alpha-Al2O3, Si–O defect pair (Si_Al–O_i), most stable geometry for each charge state | HSE06 (remark: not checked against measurements) | change in formation energy at a hydrostatic volume change of -1.5% (charge +1, Fermi level at the valence band top) 188 meV | change in formation energy at a hydrostatic volume change of +1.5% (charge +1, Fermi level at the valence band top) -182 meV | change in formation energy at -2% biaxial strain in the (001) plane (charge +1, Fermi level at the valence band top) 569 meV | change in formation energy at +2% biaxial strain in the (001) plane (charge +1, Fermi level at the valence band top) -312 meV | change in formation energy at -1% strain under uniaxial stress along [100] in the most favourable orientation (charge +1, Fermi level at the valence band top) 33 meV | change in formation energy at +1% strain under uniaxial stress along [100] in the most favourable orientation (charge +1, Fermi level at the valence band top) -133 meV
a-SiO2 with a surface OH coverage of 4.1 per nm², reaction [C2H2N3]* + Mo(CO)6 → [C2H2N3]Mo(CO)5* + CO at a full inhibitor layer of 1,2,4-triazole (bound by triazole + OH* → C2H2N3* + H2O; 3.4 per nm²), less one molecule per cell,, 1.45 nm² surface unit cell, gas-phase pressure of 10 Pa | transition-state theory on ωB97M-V//r2SCAN+rVV10 (remark: not checked against measurements; from a constrained structure, not a true saddle; one patch of a glass that a learned potential made; the slab has a lower form; with estimated vibrations) | Arrhenius activation energy of the reaction from the adsorbed state (250 °C) 1.47 eV | log10 of the rate constant of the reaction from the adsorbed state in s⁻¹ (250 °C) -2.1 | log10 of the reverse rate constant in s⁻¹ (250 °C) 2.5 | log10 of the reaction probability per collision (250 °C) -12.4
H-Si(111) surface with each top Si atom singly terminated, etch step (*Si)3Si• + SF4(g) → (*Si)3SiF + SF3(g) (the dangling bond taking F from SF4), simulation cell of 1.15 nm² | HSE06-D3(BJ)//r2SCAN+rVV10 (remark: this method missed its lab check on barriers; its electronic state is in doubt; semilocal DFT tends to lower or remove radicals' barriers) | reverse barrier (from the adsorbed products) 2.03 eV
In2O3 in the amorphous state, reaction In-O + H2O → In-OH + H-O of one molecule with one In-O bond, one 2.07 Å bond screened for low saddle-point and product energies, nearest neighbours 5 O for the attacked In and 3 In for the leaving O, whose remaining bonds lie 90° and 143° from this one | r2SCAN+rVV10 (remark: a learned potential made the glass; other bonds change too; the attacked bond doesn't fully break) | zero-point correction to the reaction energy (from the free gas and the empty glass) 0.12 eV
gas-phase reaction Si(NMe2)3(NEt2) → Si(NHEt)(NMe2)3 + C2H4 | transition-state theory on CCSD(T)//PBE0-D3(BJ) (remark: not checked against measurements) | log10 of the high-pressure rate constant in s⁻¹ (200 °C) -18.7 | log10 of the high-pressure rate constant in s⁻¹ (300 °C) -13.1 | log10 of the high-pressure rate constant in s⁻¹ (400 °C) -9.2
the Σ67 (337)[1-10] symmetric tilt grain boundary in diamond-cubic C | HSE06 (remark: not checked against measurements; a lower structure may exist) | work of separation 7.25 J/m²
surface reaction HCOOH(ads) + F(ads) → HCOO(ads) + HF(ads) on Mo(110) bearing 7.1 preadsorbed F per nm², in-plane cell area 1.12 nm² | RPBE//rev-vdW-DF2 (remark: the layer rearranges into a higher form than its reference, and a lower one may exist) | activation barrier from the separately adsorbed reactants 0.47 eV | energy of the transition state less that on the clean surface, both relative to the gas 1.14 eV
wurtzite GaN (P63mc), Ga on N's site, charge +4, atom: Ga with 4 N at 2.12 to 2.70 Å and 3 Ga at 2.43 to 2.52 Å, part of the defect | HSE06 ΔSCF on r2SCAN geometries (remark: such values missed their lab check, which had only other elements) | core-level Ga 2p binding-energy shift (relative to the perfect crystal) 3.19 eV